Calculated properties

Task: estimate the r²SCAN+rVV10 result for the reaction O-WCl4* + AlHMe2 → O-WHCl3* + AlMe2Cl (ligand swap with a co-reactant; following O-H* + WCl5 → O-WCl4* + HCl; the grafted W is bonded to one O and one OH of the surface) on low-cristobalite SiO₂(101) with 4.9 single silanol groups per square nanometre (1.63 nm² supercell).
Answer: Bader partial charge of the reacting tungsten atom at the transition state 2.31 e, Bader partial charge of the reacting chlorine atom at the transition state -0.56 e, Bader partial charge of the reacting aluminum atom at the transition state 2.37 e and Bader partial charge of the reacting hydrogen atom at the transition state -0.44 e

Task: estimate the PBE0-D3(BJ) result for the gas-phase reaction Ir(allyl)(chd) + NH3 → Ir(NH2)(chd) + propene (chd: 1,3-cyclohexadiene) (remark: not checked against measurements).
Answer: heat of reaction at 298 K (ΔH, negative if exothermic) 48.2 kJ mol⁻¹ and ΔS_rxn at 298 K and 1 bar 34 J/(mol K)